Computed values

Q: What does r2SCAN with HSE06 band edges give for niobium at the titanium position (Nb<sub>Ti</sub>) in In<sub>2</sub>TiO<sub>5</sub> (Pnma, orthorhombic) (in the growth that favours it most) (remark: further charges may be stable)?
A: The ΔH<sub>f</sub> (E<sub>F</sub> = E<sub>VBM</sub> + E<sub>g</sub>/2) is -1.26 eV.

Task: estimate the r2SCAN+rVV10 result for the Mössbauer signal from 193Ir nuclei in Ac<sub>4</sub>Ir<sub>2</sub>S (R-3m, rhombohedral).
Answer: quadrupole splitting ΔE<sub>Q</sub> of Ir -0.40 mm/s, main component V<sub>zz</sub> of the EFG tensor at Ir -2.61 ×10²¹ V/m² and electric field gradient asymmetry η at the iridium nucleus 0.00

Q: What does r2SCAN give for the Mössbauer signal from 197Au nuclei in ScZrAu<sub>2</sub> (P4/mmm, tetragonal)?
A: The quadrupole splitting ΔE<sub>Q</sub> of Au is 0.66 mm/s, the main component V<sub>zz</sub> of the EFG tensor at Au is 5.76 ×10²¹ V/m² and the electric field gradient asymmetry η at the gold nucleus is 0.68.

Q: What does r2SCAN+rVV10 give for HgOsO<sub>4</sub> (C2/c, monoclinic)?
A: The size of the Os NMR quadrupolar coupling C<sub>Q</sub> is 115 MHz and the highest zero-field quadrupole resonance frequency of the Os nuclei is 62.9 MHz.

Task: estimate the r2SCAN + spin-orbit coupling result for PdGeS<sub>3</sub> (C2/m, monoclinic) (remark: The undoped crystal's own electrons and holes change the coefficient by 10 μV/K or more up to 10¹⁸ per cm³ at 900 K, and the second set's often at heavier doping and lower temperature too. Those values hang on the gap, and on giving electrons and holes the same relaxation time. r2SCAN usually makes a gap too narrow. HSE06 gives these bands a gap of 2.22 eV).
Answer: thermoelectric power of the undoped crystal along its lowest-resistivity direction at 600 K -881 μV/K and thermoelectric power of the undoped crystal along its second-best conducting axis at 600 K -618 μV/K

Q: What does r2SCAN give for HfNiAu (I4mm, tetragonal)?
A: The main component V<sub>zz</sub> of the EFG tensor at Hf is 2.33 ×10²¹ V/m², the electric field gradient asymmetry η at the hafnium nucleus is 0.00, the size of the Hf NMR quadrupolar coupling C<sub>Q</sub> is 190 MHz and the highest zero-field quadrupole resonance frequency of the Hf nuclei is 40.7 MHz.

Task: estimate the r2SCAN result for Ba<sub>8</sub>PtAu<sub>2</sub> (C2/m, monoclinic).
Answer: main component V<sub>zz</sub> of the EFG tensor at Pt 8.07 ×10²¹ V/m², electric field gradient asymmetry η at the platinum nucleus 0.86, main component V<sub>zz</sub> of the EFG tensor at Au -7.34 ×10²¹ V/m², electric field gradient asymmetry η at the gold nucleus 0.41, size of the Au NMR quadrupolar coupling C<sub>Q</sub> 97.0 MHz and highest zero-field quadrupole resonance frequency of the Au nuclei 49.9 MHz

Task: estimate the r2SCAN result for the 193Ir Mössbauer spectrum of Ir2TaSi (Cmcm).
Answer: quadrupole splitting ΔE<sub>Q</sub> of Ir 1.54 mm/s, main component V<sub>zz</sub> of the EFG tensor at Ir 9.85 ×10²¹ V/m² and electric field gradient asymmetry η at the iridium nucleus 0.28

Task: estimate the r2SCAN+rVV10 result for C<sub>19</sub>H<sub>12</sub>ClF<sub>3</sub>O<sub>3</sub> (P-1, triclinic).
Answer: average QTAIM charge of H 0.13 e

Q: What does r2SCAN+rVV10 with HSE06 band edges give for Pm-3m Sr3BiN(110) on F-43m InSb(110) (remark: this method missed its lab check)?
A: The VBO (Sr<sub>3</sub>BiN relative to InSb) is 0.13 eV.

Q: What does r2SCAN with HSE06 band edges give for Mg on Sc's site in Sc2TeO6 (P42/mnm) (in the growth that favours it most) (remark: further charges may be stable)?
A: The ΔH<sub>f</sub> (E<sub>F</sub> = E<sub>VBM</sub> + E<sub>g</sub>/2) is 0.23 eV.

Q: What does HSE06 + spin-orbit coupling give for half-Heusler VCoSn (F-43m)?
A: The thermopower S (undoped, T = 600 K) is -42 μV/K and the thermopower S (undoped, T = 900 K) is -43 μV/K.